Computed values

Crystal	System	Method	Remark	Quadrupole coupling C_Q of ¹⁷O [MHz]
amorphous InGaZnO4	O atom (bonded to 1 In, 1 Ga and 2 Zn; 3.35 Å from the defect) at interstitial H (charge +1; as a hydroxyl; nearest metals Ga at 2.4 Å, Zn at 2.6 Å, Ga at 2.6 Å, Ga at 3.1 Å and Zn at 3.1 Å)	LAK on r2SCAN geometries	such values missed their lab check; a learned potential made the glass	2.85